| Crystal | Space group | Case | Method | Remark | Result |
|---|---|---|---|---|---|
| CNTi2 | R-3m | biaxially strained by +1.5% in the (0001) plane | GGA-PBEsol | - | average DOS within approximately ±0.2 eV of the Fermi level 0.312 states/eV per atom; average vF 6.192 10⁵ m/s |
| zeta-phase C3Ta4 | - | - | GGA-PBEsol | - | average DOS within approximately ±0.2 eV of the Fermi level 0.304 states/eV per atom |
| As2Cu4Sr | R-3m | - | AM05 | - | average DOS within approximately ±0.2 eV of the Fermi level 0.245 states/eV per atom |
| B2 RuTi | - | - | GGA-PBE | - | average DOS within approximately ±0.2 eV of the Fermi level 0.273 states/eV per atom; average vF 6.339 10⁵ m/s; Hill-averaged shear modulus GH 108.9 GPa; Young's modulus (Voigt–Reuss–Hill average) 279.6 GPa; C11 415.2 GPa; C12 115.1 GPa |
| CrVO3 | R3c | - | LDA | - | average DOS within approximately ±0.2 eV of the Fermi level 0.508 states/eV per atom; spin polarisation of the electronic states near the Fermi level -99.99 %; maximum spin magnetic moment on a single atom 2.250 μ_B |
| CdPbSe3Sn | I4mm | at p = 8 GPa | LDA | - | average DOS within approximately ±0.2 eV of the Fermi level 0.099 states/eV per atom |
| HfSe6VZr | - | two-dimensional crystal, +0.5% equibiaxial in-plane strain | GGA-PBEsol | - | average DOS within approximately ±0.2 eV of the Fermi level 0.644 states/eV per atom; spin polarisation of the electronic states near the Fermi level 34.75 %; maximum spin magnetic moment on a single atom 1.693 μ_B |
| Bi2Ga3P | Imm2 | - | revPBE | - | average DOS within approximately ±0.2 eV of the Fermi level 0.066 states/eV per atom |
| Ca4CdHgLi2 | R-3m | - | GGA-PBE | - | average DOS within approximately ±0.2 eV of the Fermi level 0.862 states/eV per atom; Hill-averaged shear modulus GH 15.01 GPa; Young's modulus (Voigt–Reuss–Hill average) 38.71 GPa; C11 53.90 GPa; C12 20.54 GPa; C13 16.49 GPa |
| CNNb2 | R-3m | biaxially strained by -1.5% in the (10-10) plane | GGA-PBE | - | average DOS within approximately ±0.2 eV of the Fermi level 0.318 states/eV per atom; average vF 7.294 10⁵ m/s |
| Sn4C3Ge | Amm2 | - | r²SCAN | - | average DOS within approximately ±0.2 eV of the Fermi level 0.068 states/eV per atom |
| A15 V3Ir | Pm-3n | - | optB86b-vdW | - | average DOS within approximately ±0.2 eV of the Fermi level 0.707 states/eV per atom |
| TiS2 | P-3m1 | +1.5% biaxial strain in the (0001) plane | GGA-PBEsol | doubtful | average DOS within approximately ±0.2 eV of the Fermi level 0.173 states/eV per atom |
| Cs2HgInBr6 | Fm-3m | at 1.5 GPa | GGA-PBEsol | - | average DOS within approximately ±0.2 eV of the Fermi level 0.101 states/eV per atom |
| CoCuP2Y | I-4m2 | -4.5% axial strain along [001] at fixed cross-section | rSCAN | - | average DOS within approximately ±0.2 eV of the Fermi level 0.319 states/eV per atom |
| FeMnPd6 | P4/mmm | - | revTPSS | - | average DOS within approximately ±0.2 eV of the Fermi level 0.702 states/eV per atom; spin polarisation of the electronic states near the Fermi level -16.25 %; maximum spin magnetic moment on a single atom 3.921 μ_B |
| PdCd3 | Pm-3m | -1.5% uniaxial strain along [001] | GGA-PBEsol | - | average DOS within approximately ±0.2 eV of the Fermi level 0.305 states/eV per atom; average vF 11.89 10⁵ m/s; strain energy 0.237 meV atom⁻¹; σ_uniaxial (tensile > 0) -0.398 GPa |
| CGeSi2 | Cm | biaxially strained by -1.2% in the (010) plane | GFN1-xTB (tight binding) | - | average DOS within approximately ±0.2 eV of the Fermi level 0.043 states/eV per atom; strain energy 3.965 meV atom⁻¹; average in-plane stress (tensile positive) -3.328 GPa |
| Ti2CuAl | Cmmm | +2.4% uniaxial strain along [100] | GGA-PBE | - | average DOS within approximately ±0.2 eV of the Fermi level 1.094 states/eV per atom; average vF 2.826 10⁵ m/s; strain energy 2.350 meV atom⁻¹; σ_uniaxial (tensile > 0) 1.861 GPa |
| rhenium hexachloride (ReCl6) | R-3 | -3% axial strain along [0001] at fixed cross-section | r2SCAN+rVV10 | - | average DOS within approximately ±0.2 eV of the Fermi level 0.476 states/eV per atom; spin polarisation of the electronic states near the Fermi level 99.88 %; maximum spin magnetic moment on a single atom 0.933 μ_B; strain energy 3.803 meV atom⁻¹; σ_uniaxial (tensile > 0) -1.548 GPa |
| BiIn2Sb | P4mm | biaxially strained by +1.2% in the (110) plane | PBE+D3(BJ) | doubtful | average DOS within approximately ±0.2 eV of the Fermi level 0.319 states/eV per atom; strain energy 1.921 meV atom⁻¹ |
| CN4Nb5 | R-3m | at p = 3 GPa | LDA | - | average DOS within approximately ±0.2 eV of the Fermi level 0.422 states/eV per atom |
| CoNi4Al5 | P4/mmm | -0.5% uniaxial strain along [100] | r²SCAN | - | average DOS within approximately ±0.2 eV of the Fermi level 0.440 states/eV per atom |
| AgInOS | P3m1 | at 4 GPa | revPBE | - | average DOS within approximately ±0.2 eV of the Fermi level 0.414 states/eV per atom; average vF 2.735 10⁵ m/s |
| AlNiY | P-62m | - | LDA | - | average DOS within approximately ±0.2 eV of the Fermi level 0.793 states/eV per atom |
| NbSi2Ti | Immm | biaxially strained by -0.5% in the (001) plane | GGA-PBEsol | - | average DOS within approximately ±0.2 eV of the Fermi level 0.490 states/eV per atom; average vF 5.413 10⁵ m/s; strain energy 0.438 meV atom⁻¹; average in-plane stress (tensile positive) -0.841 GPa |
| Cu3AsSe3S | R3m | - | GGA-PBEsol | - | average DOS within approximately ±0.2 eV of the Fermi level 0.605 states/eV per atom |
| B2Nb2Ta | P4/mbm | (001)-plane biaxial strain: +4.5%, cell clamped out of plane | WC | - | average DOS within approximately ±0.2 eV of the Fermi level 0.339 states/eV per atom |
| C2GeMn6Zn | P4/mmm | - | GGA-PBE | - | average DOS within approximately ±0.2 eV of the Fermi level 0.747 states/eV per atom; spin polarisation of the electronic states near the Fermi level -41.96 %; maximum spin magnetic moment on a single atom 2.063 μ_B |
| Al2IrLi | Fm-3m | - | WC | - | average DOS within approximately ±0.2 eV of the Fermi level 0.388 states/eV per atom; average vF 7.803 10⁵ m/s |
| BiO6Pb2V | P4/mmm | - | PBE+rVV10L+U | not the ground state | average DOS within approximately ±0.2 eV of the Fermi level 0.054 states/eV per atom; spin polarisation of the electronic states near the Fermi level 9.04 %; maximum spin magnetic moment on a single atom 1.033 μ_B |
| Mg2LiGe | F-43m | - | GGA-PBE | doubtful | average DOS within approximately ±0.2 eV of the Fermi level 0.399 states/eV per atom; average vF 7.860 10⁵ m/s |